Si3N4 with an overlayer of SiO2, Si atom (bonded to 3 N at 1.60 to 1.68 Å; 2.1 Å from the defect's centre; 6.6 Å into the amorphous Si3N4 from the interface) at an N vacancy (charge 0; spin moment 1 μB; 6.2 Å into the amorphous Si3N4 from the interface) in a stack; r²SCAN ΔSCF on HSE06 geometries (remark: atoms' shifts narrowly missed their lab check; one small model of the interface; the mean of any spin-split line; the frozen core made Si's shifts 12% too large in test molecules); ΔBE(Si 2p) vs. the interior mean of defect-free amorphous Si3N4: -0.23 eV
decomposition of surface-bound NH3 to surface-bound NH2 and H on Mo(110) with 1.8 coadsorbed CH2CHCHCH2 per nm², surface cell area 1.12 nm²; harmonic transition-state theory on optB88-vdW//rev-vdW-DF2 (remark: the same calculation in rev-vdW-DF2 missed its lab check on clean surfaces' barriers; the layer has a lower arrangement that the search missed; any barrier to entering the layer is left out); log10(sr) at 300 °C, with sr the reactive sticking coefficient without blocking by the layer: -0.7
the transition state of the gas-phase ligand exchange TaF5 + BBr3 → TaBrF4 + BBr2F, singlet path; ωB97X-D3(BJ); length of the breaking Ta–F bond: 1.95 Å; Ta–F Mayer BO (bond being broken): 0.78; length of the breaking B–Br bond: 1.99 Å; B–Br Mayer BO (bond being broken): 1.00; r_Ta–Br (forming bond): 2.79 Å; Mayer bond order of the developing tantalum–bromine bond: 0.42
AlN(0001) with 75% F coverage relative to the top-layer Al sites, surface F atom (bonded to Al; 0.3 Å below the adsorbate-free surface's top heavy atom) beside intact adsorbed CO, surface coverage 1.00 nm⁻²; r²SCAN on r²SCAN+rVV10 geometries (remark: the slab has an unscreened polarization field; a bond of the surface opens); ground-state partial charge on F from Bader analysis: -0.86 e; q_Bader(F) with the core hole (hole charge included): -0.04 e
cubic La2O3 in Ia-3, W on La's site, on the 24d site with 6 O neighbours at a mean 2.45 Å; DD-RSH-CAM (remark: this charge state isn't settled); nearest-neighbor W-O distance (charge state -3): 1.93 Å; off-center distance of the W dopant, charge state -3: 1.14 Å
a free-standing (0001) film of 10 cation layers cut from wurtzite (P63mc) ZnO, 2×2 cell, with 2 × (F⁻ added on the positive face and H⁺ added on the negative face) per 36 Å² cell; r²SCAN+rVV10 (remark: not checked against measurements; sensitive to the arrangement of H); vacuum level difference between the polar faces (positive minus negative): 2.48 eV
aqueous-phase scission of the Si-N linkage of the cluster Si(NH2)2(OH)-NHSiH3 (model for silicon nitride) by NH2OH, with O as the attacking atom, 3 additional explicit H₂O, etchant at 1 mol L⁻¹, associative reaction path; LC-ωPBE-D3(BJ)/SMD//B3LYP-D4 (remark: this method missed its lab check; in ωB97M-V/SMD it lies below a neighboring minimum, so is no barrier from that side); free energy of the H-transfer transition state TS3 relative to the isolated reactants at 25 °C: 40.3 kJ mol⁻¹
cubic NiSi2 in Fm-3m, no. 225, fluorite structure, uniaxial tension along [100], all other stress components relaxed; DFT-r2SCAN; volume strain εV in tension at ε = 1%: 0.2 %; volume strain εV in tension at ε = 2.5%: 0.5 %; volume strain εV in tension at ε = 5%: 1.0 %; volume strain εV in tension at ε = 7.5%: 1.7 %; volume strain εV in tension at ε = 10%: 2.6 %; volume strain εV in tension at ε = 12.5%: 3.5 %
single Au adatom on hydroxylated monoclinic HfO2(-111), with 2.3 terminal OH and 2.3 bridging OH per nm², unreacted with the surface; DFT-PBEsol (remark: the same calculation in r2SCAN+rVV10 missed its lab check); −E_ads, relative to the free atom (positive for stable adsorption): 1.02 eV
reaction Ir(acac)3(g) + 9 H2O(g) → Ir(s) + 15 CO(g) + 39/2 H2(g), acac: acetylacetonate; ωB97M-V with measured sublimation enthalpies (remark: this method missed its lab check); ΔH_rxn(298 K): 17.18 eV
4H-SiC in P63mc, Ga on Si's site next to S on C's site, 4H polytype, charge 0, spin 1/2, on the hexagonal site of C and the hexagonal site of Si, about C1 symmetry, nucleus: Ga with 3 C at 1.94 to 1.95 Å and 1 S at 2.28 Å, part of the defect, 3.63 Å from the atom with the most spin; PBEsol on HSE06 geometries (remark: may not be the lowest state of this charge; the cell is far too small for this state; sensitive to the k-mesh); ⁶⁹Ga quadrupolar coupling constant CQ: 66.8 MHz; local spin population from Voronoi analysis: 0.000 electrons
hexagonal Ti5Si3 in P63/mcm, no. 193, vacancy-assisted magnesium migration, on the Ti sublattice, in a pair with one Ti vacancy; RPBE on r²SCAN geometries (remark: not checked against measurements; a structure wasn't relaxed in its final electronic state); solute–vacancy binding energy (positive = attractive): 0.18 eV